First-principles data

Crystal	Space group	Method	Result
NaSrAlH$_{6}$	#216	rSCAN	volume per atom 11.1 Å³ per atom
SnPtTe$_{4}$	#10	LAK	computed electronic band gap 0.00 eV